First-principles data

[HSE06] double perovskite AlO6Sr2Ta [Fm-3m, No. 225]: lattice contribution to the a-axis thermal conductivity at 300 K (HSE06 + BTE) = 8.66 W m⁻¹ K⁻¹, BTE-calculated LTC along the b axis at 300 K using HSE06 = 8.66 W m⁻¹ K⁻¹, c-axis lattice thermal conductivity at 300 K from the Boltzmann transport equation with HSE06 = 8.66 W m⁻¹ K⁻¹, thermal-conductivity-weighted median phonon mean free path at 300 K from HSE06 BTE calculations = 6.5 nm, average isotopically pure lattice thermal conductivity at 300 K (BTE, HSE06) = 8.68 W m⁻¹ K⁻¹, proportion of heat-carrying phonon scattering due to 4-phonon interactions at 300 K (Peierls-Boltzmann equation, HSE06 hybrid functional) = 17.0 %